At the HSE06 level, the N_i–Si_Ga pair in wurtzite gallium mononitride in P63mc, #186 (in its lowest form at each charge) (remark: the pair may not be bound; not checked against measurements) shows a change in formation energy at a hydrostatic volume change of -1.5% (charge +2, Fermi level at the valence band top) of 167 meV, a change in formation energy at a hydrostatic volume change of +1.5% (charge +2, Fermi level at the valence band top) of -161 meV, a change in formation energy at -2% biaxial strain in the (001) plane (charge +2, Fermi level at the valence band top) of 361 meV, a change in formation energy at +2% biaxial strain in the (001) plane (charge +2, Fermi level at the valence band top) of -97 meV, a change in formation energy at -1% strain under uniaxial stress along [100] in the most favourable orientation (charge +2, Fermi level at the valence band top) of 106 meV and a change in formation energy at +1% strain under uniaxial stress along [100] in the most favourable orientation (charge +2, Fermi level at the valence band top) of -6 meV.
According to HSE06, the N_O–Ga_Hf pair in hafnium zirconate (HfZrO4) in Pc, #7 (an ordered alloy, in its lowest form at each charge) (remark: the supercell may bias an open shell's anisotropy; not checked against measurements) has a change in formation energy at a hydrostatic volume change of -1.5% (charge +1, Fermi level at the valence band top) of 57 meV, a change in formation energy at a hydrostatic volume change of +1.5% (charge +1, Fermi level at the valence band top) of -80 meV, a change in formation energy at -2% biaxial strain in the (001) plane (charge +1, Fermi level at the valence band top) of 12 meV, a change in formation energy at +2% biaxial strain in the (001) plane (charge +1, Fermi level at the valence band top) of -126 meV, a change in formation energy at -1% strain under uniaxial stress along [100] (charge +1, Fermi level at the valence band top) of 0 meV and a change in formation energy at +1% strain under uniaxial stress along [100] (charge +1, Fermi level at the valence band top) of -14 meV.
At the HSE06 level, the Vac_Ge–Bi_Ge pair in germanium-I (in its lowest form at each charge) shows a change in formation energy at a hydrostatic volume change of -1.5% (charge 0) of -35 meV, a change in formation energy at a hydrostatic volume change of +1.5% (charge 0) of 16 meV, a change in formation energy at -2% biaxial strain in the (001) plane in the most favourable orientation (charge 0) of -333 meV, a change in formation energy at +2% biaxial strain in the (001) plane in the most favourable orientation (charge 0) of -90 meV and a change in formation energy at +1% strain under uniaxial stress along [110] in the most favourable orientation (charge 0) of -19 meV.
According to HSE06, the S_Si–In_Si pair in elemental silicon-I (in its lowest form at each charge) has a change in formation energy at a hydrostatic volume change of -1.5% (charge 0) of 90 meV, a change in formation energy at a hydrostatic volume change of +1.5% (charge 0) of -91 meV, a change in formation energy at -2% biaxial strain in the (001) plane in the most favourable orientation (charge 0) of 89 meV, a change in formation energy at +2% biaxial strain in the (001) plane in the most favourable orientation (charge 0) of -215 meV, a change in formation energy at -1% strain under uniaxial stress along [110] in the most favourable orientation (charge 0) of 14 meV and a change in formation energy at +1% strain under uniaxial stress along [110] in the most favourable orientation (charge 0) of -69 meV.
At the HSE06 level, the Ti_Al–Mg_Al pair in w-aluminium nitride (in its lowest form at each charge) (remark: not checked against measurements) shows a change in formation energy at a hydrostatic volume change of -1.5% (charge -1, Fermi level at the valence band top) of 191 meV, a change in formation energy at a hydrostatic volume change of +1.5% (charge -1, Fermi level at the valence band top) of -190 meV, a change in formation energy at -2% biaxial strain in the (001) plane (charge -1, Fermi level at the valence band top) of 697 meV, a change in formation energy at +2% biaxial strain in the (001) plane (charge -1, Fermi level at the valence band top) of -739 meV, a change in formation energy at -1% strain under uniaxial stress along [100] in the most favourable orientation (charge -1, Fermi level at the valence band top) of 124 meV and a change in formation energy at +1% strain under uniaxial stress along [100] in the most favourable orientation (charge -1, Fermi level at the valence band top) of -138 meV.
At the HSE06 level, the Ga_Si–B_C pair in 4H-carborundum (in its lowest form at each charge) (remark: not checked against measurements) shows a change in formation energy at a hydrostatic volume change of -1.5% (charge -1, Fermi level at the valence band top) of 199 meV, a change in formation energy at a hydrostatic volume change of +1.5% (charge -1, Fermi level at the valence band top) of -197 meV, a change in formation energy at -2% biaxial strain in the (001) plane (charge -1, Fermi level at the valence band top) of 320 meV, a change in formation energy at +2% biaxial strain in the (001) plane (charge -1, Fermi level at the valence band top) of -522 meV, a change in formation energy at -1% strain under uniaxial stress along [100] in the most favourable orientation (charge -1, Fermi level at the valence band top) of -16 meV and a change in formation energy at +1% strain under uniaxial stress along [100] in the most favourable orientation (charge -1, Fermi level at the valence band top) of -163 meV.
At the HSE06 level, the La_Hf–F_O pair in polar orthorhombic hafnium(IV) oxide in Pca21, #29 (in its lowest form at each charge) (remark: not checked against measurements) shows a change in formation energy at a hydrostatic volume change of -1.5% (charge -2, Fermi level at the valence band top) of 347 meV, a change in formation energy at a hydrostatic volume change of +1.5% (charge -2, Fermi level at the valence band top) of -327 meV, a change in formation energy at -2% biaxial strain in the (001) plane (charge -2, Fermi level at the valence band top) of 344 meV, a change in formation energy at +2% biaxial strain in the (001) plane (charge -2, Fermi level at the valence band top) of -368 meV, a change in formation energy at -1% strain under uniaxial stress along [100] (charge -2, Fermi level at the valence band top) of 46 meV and a change in formation energy at +1% strain under uniaxial stress along [100] (charge -2, Fermi level at the valence band top) of -46 meV.
At the HSE06 level, the Si_Al–Ge_Al pair in alpha-aluminum(III) oxide in R-3c, #167 (in its lowest form at each charge) (remark: not checked against measurements) shows a change in formation energy at a hydrostatic volume change of -1.5% (charge 0) of 206 meV, a change in formation energy at a hydrostatic volume change of +1.5% (charge 0) of -204 meV, a change in formation energy at -2% biaxial strain in the (001) plane (charge 0) of 506 meV, a change in formation energy at +2% biaxial strain in the (001) plane (charge 0) of -528 meV, a change in formation energy at -1% strain under uniaxial stress along [100] in the most favourable orientation (charge 0) of 87 meV and a change in formation energy at +1% strain under uniaxial stress along [100] in the most favourable orientation (charge 0) of -97 meV.
At the HSE06 level, the Si_Ga–Li_Ga pair in β-gallium sesquioxide in C2/m, #12 (in its lowest form at each charge) (remark: the supercell may bias an open shell's anisotropy; not checked against measurements) shows a change in formation energy at a hydrostatic volume change of -1.5% (charge +1, Fermi level at the valence band top) of -43 meV, a change in formation energy at a hydrostatic volume change of +1.5% (charge +1, Fermi level at the valence band top) of 32 meV, a change in formation energy at -2% biaxial strain in the (001) plane (charge +1, Fermi level at the valence band top) of -18 meV, a change in formation energy at +2% biaxial strain in the (001) plane (charge +1, Fermi level at the valence band top) of 38 meV, a change in formation energy at -1% strain under uniaxial stress along [100] (charge +1, Fermi level at the valence band top) of 20 meV and a change in formation energy at +1% strain under uniaxial stress along [100] (charge +1, Fermi level at the valence band top) of -21 meV.
At the HSE06 level, the Si_As–Si_As pair in zinc-blende gallium monoarsenide in F-43m, #216 (in its lowest form at each charge) shows a change in formation energy at a hydrostatic volume change of -1.5% (charge 0) of -12 meV, a change in formation energy at a hydrostatic volume change of +1.5% (charge 0) of 9 meV, a change in formation energy at -2% biaxial strain in the (001) plane in the most favourable orientation (charge 0) of -194 meV, a change in formation energy at +2% biaxial strain in the (001) plane in the most favourable orientation (charge 0) of -96 meV, a change in formation energy at -1% strain under uniaxial stress along [110] in the most favourable orientation (charge 0) of -118 meV and a change in formation energy at +1% strain under uniaxial stress along [110] in the most favourable orientation (charge 0) of -31 meV.